Calculated properties

[CCSD(T)//ωB97X-D3(BJ)] the gas-phase dissociation BMe2(OtBu) → BMe2 + OtBu (remark: not checked against measurements): bond dissociation energy at 0 K = 5.86 eV
[LAK on r2SCAN geometries] tetragonal SnO2 (P42/mnm) doped with 5.7×10²⁰ cm⁻³ I (1.04% of the O sites), periodic neutral doping, host r2SCAN lattice, single mirror plane at the site, without spin-orbit coupling (remark: not checked against measurements; another form is close in energy, and other methods may prefer it): dopant scattering potential for electrons (rms matrix element times cell volume, between states 0.57 Å⁻¹ apart and 1.07 eV from the band edge) = 83 eV Å³
[DLPNO-CCSD(T)/CBS//B3LYP-D4 plus ωB97M-V/SMD solvation] solution-phase reaction H3PO4 + Sn(OH)3(OSnF2(OH)) → SnF2(OH)(OP(O)(OH)2) + Sn(OH)4 (solvent: water), 1 M undissociated species in pure water, implicit solvent only (remark: checked against only a few measurements): Gibbs energy of reaction at 25 °C = -4.3 kJ/mol
[LC-ωPBE-D3(BJ)/SMD//B3LYP-D4 with no outer waters] the aqueous equilibrium [Ir(H2O)6]³⁺ + C6H4N3⁻ ⇌ [Ir(C6H5N3)(OH)(H2O)4]²⁺ + H2O, ligand, in any protonation state: benzotriazole (remark: the same calculation in ωB97M-V/SMD missed its lab check; the method's mean absolute error on like measurements is 10.4 log units): log10 of the binding constant at 25 °C = 26.2
[r2SCAN+rVV10] H/Si(100)-(2×1) at 1 ML coverage (one H on each dimerized Si), gain peak (mostly the C-C stretch of CH bonded to two C) in the infrared difference spectrum (after less before, reacting groups only, field normal to the surface, 20 cm-1 line width) of the step Si-H* + SiPh(OMe)3 → Si-SiPh(OMe)2* + MeOH, 1.2 nm² surface cell (remark: not checked against measurements; the product may have lower forms): infrared intensity gained (per cell, as that of one line of the same height) = 6.8 km/mol
[r2SCAN+rVV10] GeSe2 (amorphous), reaction Se-Se + HCl → Se-Cl + H-Se of one molecule with one Se-Se bond, at one 2.44 Å bond picked as typical, with the attacked Se bonded to 1 Ge and 1 Se, and the leaving Se to 1 Ge and 1 Se at an angle of 93° to the bond (remark: this method missed its lab check on reaction energies; a learned potential made the glass): free energy of reaction (each gas at 1 bar, 25 °C) = 1.12 eV, free energy of reaction (each gas at 1 bar, 400 °C) = 1.67 eV, free energy of reaction (each gas at 1 bar, 900 °C) = 2.37 eV
[HSE06-D3(BJ)//r2SCAN+rVV10 with a CCSD(T) cluster correction] (10-10) face of beta-Si3N4 carrying 4.5 NH2 and 4.5 NH groups per square nanometer, etch step (*N)SiF3 + HF(g) → *NH + SiF4(g) (HF breaking the last Si-N back bond; once the site has reacted with 2 HF; the site also has a dative bond to *NH2), cell area 1.32 nm² (remark: not checked against measurements): adsorption energy before reaction (negative if bound) = -0.75 eV, reaction energy (from the separated reactants to the separated products) = -0.44 eV, reaction energy (from the separated reactants to the adsorbed products, before desorption) = -1.35 eV, desorption energy of the gaseous product = 0.91 eV
[transition-state theory on RPBE//r2SCAN+rVV10] uncovered GaAs (110) crystal face, etch step CH3F(g) → CH3 (on 1 As) + F (on 1 Ga) (CH3F breaking its C-F bond), cell area 1.35 nm² (remark: not checked against measurements): log10 of the rate of crossing the barrier in s⁻¹ (from the gas at 1 Torr, per free site, 25 °C) = -14.9, log10 of the rate of crossing the barrier in s⁻¹ (from the gas at 1 Torr, per free site, 250 °C) = -7.7, log10 of the rate of crossing the barrier in s⁻¹ (from the gas at 1 Torr, per free site, 600 °C) = -3.6
[r2SCAN] monolayer CuSbP2S6 with a CuInP2S6-type structure, up-polarized, optimized from a polar initial structure (remark: not checked against measurements): valence band maximum relative to the vacuum above = -5.817 eV, conduction band minimum relative to the vacuum above = -3.821 eV
[RPBE + harmonic transition-state theory on rescaled rev-vdW-DF2 geometries and vibrations] O diffusing outward at the Ru(10-10) surface, O coverage 14.4 atoms/nm² (10 per cell), most weakly bound atom moving from its most stable subsurface site (depth ≤ 2.15 Å) to its most stable surface site, the rest staying adsorbed (remark: not checked against measurements): log10 of the rate constant in s⁻¹ (200 °C) = 4.9, log10 of the rate constant in s⁻¹ (300 °C) = 6.4, log10 of the rate constant in s⁻¹ (400 °C) = 7.4
[harmonic transition-state theory on optB88-vdW//rev-vdW-DF2] the reaction AlClI* → AlI* + Cl* on Al/Cu-terminated η2-CuAl(001) (axes b < c < a) (remark: the same calculation in rev-vdW-DF2 missed its lab check on barriers): log10 of the forward rate constant in s⁻¹ (200 °C) = 8.9, log10 of the forward rate constant in s⁻¹ (300 °C) = 9.6, log10 of the forward rate constant in s⁻¹ (400 °C) = 10.0, log10 of the backward rate constant in s⁻¹ (300 °C, per site at unit coverages) = 8.0
[r2SCAN+rVV10//rev-vdW-DF2] SiH3N(CH3)2 adsorbed on Ni-terminated δ-Ni2Si(100) (axes b < a < c) precovered with 5.7 Cl per nm², 1.05 nm² cell (remark: the same calculation in rev-vdW-DF2 missed its lab check on clean surfaces; the layer rearranges into a higher form than its reference, and a lower one may exist; it may split as it lands; an adsorbed state may be short-lived): change in adsorption energy from the clean surface (positive if weaker) = 0.53 eV
[transition-state theory on HSE06-D3(BJ)//r2SCAN+rVV10 with a ωB97M-V cluster correction] 4H-SiC(0001), with one H on each top Si atom, reaction Si-H* + AlMe3 → Si-AlMe2* + CH4 (ligand exchange on a hydrogen-ended surface), 0.98 nm² cell (remark: not checked against measurements; on the hexagonally stacked one of this polytype's two terraces): log10 of the rate constant of crossing the barrier in s⁻¹ (from the adsorbed state, 300 °C) = -5.2, log10 of the rate constant of crossing the barrier in s⁻¹ (from the adsorbed state, 400 °C) = -2.8
[PBEsol on HSE06 geometries] wurtzite aluminum nitride, hydrogen interstitial defect complexed with yttrium replacing aluminum, charge 0, spin 1/2, about Cs symmetry, nucleus: N with 4 Al at 1.88 to 1.91 Å, 2.27 Å from the atom with the most spin (remark: this charge is never the stable one): isotropic ¹⁴N hyperfine coupling a = 9.01 MHz, axial ¹⁴N hyperfine coupling b (A∥ = a + 2b) = 3.69 MHz, quadrupole coupling eQVzz/h of ¹⁴N = -0.08 MHz, net spin on the atom (in its Voronoi cell) = 0.071 electrons
[HSE06 on r2SCAN geometries] amorphous In-Zn oxide (In:Zn = 2:1), 48 In atoms, defect-free, quenched sample 8 (remark: such values missed their lab check, which had only other elements; a learned potential made the glass): mean size of the quadrupole coupling C_Q of ¹¹⁵In (over all) = 207 MHz, mean size of the quadrupole coupling C_Q of ¹¹⁵In (over the 3 bonded to 4 O) = 282 MHz, mean size of the quadrupole coupling C_Q of ¹¹⁵In (over the 22 bonded to 5 O) = 223 MHz, mean size of the quadrupole coupling C_Q of ¹¹⁵In (over the 23 bonded to 6 O) = 183 MHz
[ωB97M-V/C-PCM//B3LYP-D4] aqueous oxidation of the Si-Si bond of SiF-Si at a corner of a ten-atom cage cut from silicon and capped with H, as on a (111) face (a cluster model of silicon) by H2SO5, 3 more explicit waters, c(etchant) = 1 mol/L, etchant preassembled, oxidation in one step (remark: this method missed its lab check): Gibbs energy of the reactant complex relative to the separated reactants (25 °C) = 34.2 kJ/mol, Gibbs energy of the transition state relative to the separated reactants (2 Si-O bonds form, Si-Si breaks, O-O breaks and 2 H transfers, 25 °C) = 140.5 kJ/mol, Gibbs energy of the product complex relative to the separated reactants (25 °C) = -472.4 kJ/mol